Calculated properties

a-Al$_{2}$O$_{3}$ slab with 7.2 surface OH per nm², reaction [C5H9O2]* + MoO2Cl2 → Cl* + [C5H9O2]MoO2Cl at a full inhibitor layer of pivalic acid (bound by tBuCOOH + OH* → C5H9O2* + H2O; 3.6 per nm²), less one molecule per cell,, A = 1.11 nm², P = 10 Pa by transition-state theory on optB88-vdW//r2SCAN+rVV10 (remark: not checked against measurements; from a constrained structure, not a true saddle; one patch of a glass that a learned potential made; the products lie above the transition state; the slab has a lower form; with estimated vibrations) => log10 of the rate constant of the reaction from the adsorbed state in s⁻¹ (400 °C) -1.8
gaseous MnBr2⁻, quintet, anion of: manganese dibromide by ωB97X-D3(BJ) => harmonic wavenumber (mode 1 of 4 in ascending order) 73 cm-1, harmonic wavenumber (mode 2 of 4 in ascending order) 73 cm-1, harmonic wavenumber (mode 3 of 4 in ascending order) 174 cm-1, harmonic wavenumber (mode 4 of 4 in ascending order) 326 cm-1
the second intermediate in the aqueous cleavage of the Si-N bond of Si(NH2)(OH)2-N(SiH3)2 (a cluster model of silicon nitride) by OH⁻, 3 further explicit waters, etchant at 1 mol/L, associative path; at this point: adduct by ωB97M-V/SMD//B3LYP-D4 => Si-N Wiberg bond order (bond to the leaving group) 0.62, intrinsic atomic orbital charge on the central Si 1.81 e, intrinsic atomic orbital charge on the leaving N -1.35 e
Chevrel-phase Mo$_{6}$SnSe$_{8}$, r2SCAN-relaxed structure by r2SCAN+SOC + Boltzmann transport with a constant mean free path (remark: not checked against measurements) => transverse orbital magnetoresistance Δρ/ρ (averaged over three axes, with field times mean free path at 100 T nm) 1.9 %, transverse orbital magnetoresistance Δρ/ρ (averaged over three axes, with field times mean free path at 1000 T nm) 73 %, longitudinal orbital magnetoresistance Δρ/ρ (averaged over three axes, with field times mean free path at 100 T nm) 0.73 %, longitudinal orbital magnetoresistance Δρ/ρ (averaged over three axes, with field times mean free path at 1000 T nm) 16 %
gas-phase SiF$_{4}$ + Zn(C$_{2}$H$_{5}$)$_{2}$ ligand-exchange product complex before dissociation into SiF$_{3}$CH$_{2}$CH$_{3}$ and Zn(C$_{2}$H$_{5}$)F, spin-zero state by ωB97X-D3(BJ) => entropy at 298 K and 1 bar relative to the separated reactants -139.7 J/(mol K), total Hirshfeld charge on the first reactant's atoms -0.35 e
CuAu-I AlGaAs$_{2}$, gold on the gallium site (Au$_\text{Ga}$), alloy with an ordered atomic arrangement by r2SCAN with HSE06 band edges (remark: spin-orbit coupling matters here, and is left out; less sure for a partly filled d or f shell) => transition level above valence band (0/-1) 0.61 eV, transition level below conduction band (0/-1) 1.24 eV, transition level above valence band (-1/-2) 1.04 eV, transition level below conduction band (-1/-2) 0.80 eV
CHOH/CoSi$_{2}$(110) with mixed Co/Si termination by rev-vdW-DF2 => shortest bond from adsorbate C to surface Si 1.97 Å, C-H bond length within the adsorbate 1.10 Å, C-O bond length within the adsorbate 1.39 Å, O-H bond length within the adsorbate 0.98 Å
S at the [1-10]-tilt Σ3 (112) coherent twin boundary in body-centered cubic Mo, substitutional at Mo site, 8.22 solute atoms/nm² by LAK + Landauer transport (remark: the same calculation in r2SCAN missed its lab check on pure metals' clean boundaries; the solute changed the boundary's structure; may not be converged) => specific resistance added to the clean boundary's 0.597 fΩ m², specific resistance 1.27 fΩ m², mean electron reflection probability 59.5 %, Landauer conductance per area 0.4672 ×10¹⁵ S/m²
c-Si, magnesium substitutional (Mg$_\text{Si}$), total magnetization (μB): 2 for q = 0, 1 for q = -1 by HISS (remark: the spin is unsure; this method missed its lab check) => transition level above valence band (0/-1) 0.62 eV, transition level below conduction band (0/-1) 0.79 eV
isolated Ir⁰–Bi⁰ atom pair, lowest-energy electronic solution found, head-on encounter, energy as E$_{CM}$ by scalar-relativistic CCSD(T) (remark: not checked against measurements) => distance of closest approach (at 300 eV) 1.059 Å
gaseous Ru(CO)3(N2), name: tricarbonyl(dinitrogen)ruthenium by PBE0-D3(BJ)//ωB97X-D3(BJ) (remark: not checked against measurements) => vertical ionization energy 8.08 eV, adiabatic ionization energy 7.36 eV, vertical electron affinity 1.23 eV, adiabatic electron affinity 1.63 eV, anion vertical detachment energy 2.10 eV
isolated Nb⁰–Mo⁰ atom pair, lowest state found, repulsive part of V(R), classical collision of moving Mo with stationary Nb, lab-frame projectile energy by scalar-relativistic r2SCAN (remark: not checked against measurements) => nuclear stopping cross section (at 203 eV) 444 eV Å², nuclear stopping cross section (at 610 eV) 906 eV Å², nuclear stopping cross section (at 2033 eV) 1750 eV Å², nuclear stopping cross section (at 6098 eV) 2760 eV Å²
bare W(110), reaction HfCp(NMe2)3 → Hf(C5H5)(NMe2)2* + NMe2* (HfCp(NMe2)3 = (cyclopentadienyl)tris(dimethylamido)hafnium) at a full inhibitor layer of butanoic acid (bound by nPrCOOH → C4H7O* + O* + ½ H2; 4.0 per nm²), 1.48 nm² cell, gas at 10 Pa by transition-state theory on rev-vdW-DF2//r2SCAN+rVV10 (remark: not checked against measurements; from a constrained structure, not a true saddle; with estimated vibrations) => log10 of the rate constant of the reaction from the adsorbed state in s⁻¹ (250 °C) -24.2
BH$_{3}$ on amorphous HfO$_{2}$ with 6.7 OH/nm², undissociated, 0.84 molecules/nm² by HSE06-D3//r2SCAN+rVV10 (remark: not checked against measurements; one small patch, and a learned potential made the glass; counts from the monomer, though the vapour can be largely dimers) => adsorption energy (negative if bound) -2.02 eV
Cl* on Ir(111) with 5.8 pre-adsorbed CO* per nm², lateral cell area: 1.03 nm² by optB88-vdW//rev-vdW-DF2 (remark: the same calculation in rev-vdW-DF2 missed its lab check on clean surfaces) => adsorption energy (negative if bound) -3.01 eV, change in adsorption energy from the clean surface (positive if weaker) 0.11 eV
AsF⁺ formation from gas-phase AsFBr (e⁻ + AsFBr → AsF⁺ + Br + 2e⁻) by PBE0-D3(BJ)//ωB97X-D3(BJ) (remark: not checked against measurements) => thermochemical threshold energy at 0 K 12.21 eV